crystal; case; method; remark; mode-averaged phonon-defect scattering rate at 2 THz with only the interatomic force constants (IFCs) perturbed [ns⁻¹]; mode-averaged phonon-defect scattering rate at 3 THz with only the interatomic force constants (IFCs) perturbed [ns⁻¹]; mode-averaged phonon-defect scattering rate at 4 THz with only the interatomic force constants (IFCs) perturbed [ns⁻¹]; mode-averaged phonon-defect scattering rate at 6 THz with only the interatomic force constants (IFCs) perturbed [ns⁻¹]; mode-averaged phonon-defect scattering rate at 8 THz with only the interatomic force constants (IFCs) perturbed [ns⁻¹]; mode-averaged phonon-defect scattering rate at 12 THz with only the interatomic force constants (IFCs) perturbed [ns⁻¹]
3C-SiC; vanadium-for-C substitution, q = +3, V relaxed off-site to a vacancy–interstitial-like geometry, no electron–phonon scattering, defect density 1e20 cm⁻³; HSE06 (partly with r2SCAN force constants) + T-matrix and Boltzmann transport; "the same calculation in r2SCAN missed its lab check on dopants that give free carriers; the defect's scattering is probably a little low"; 0.63; 4.9; 41; 130; 190; 220